Calculated properties

crystal & system & method & result \\
\hline
(3-aminopropyl)triethoxysilane adsorbed on W(110), with half a layer of O in threefold hollows (2×1) & molecularly adsorbed at 0.59 per nm² & r²SCAN+rVV10 & shortest bond from adsorbate N to surface W 2.27 Å; largest change in C-N bond length on adsorption 0.027 Å; largest change in N-H bond length on adsorption 0.016 Å; largest change in C-C bond length on adsorption 0.012 Å \\
pyridine adsorbed on bare monoclinic WO3(001) & molecularly adsorbed at 0.92 per nm² & r²SCAN+rVV10 & shortest bond from adsorbate N to surface W 2.35 Å \\